## SrSc2ZrO6 [P-3m1]
PBEsol results
remark: without LO-TO splitting
highest zone-center phonon frequency: 794 cm-1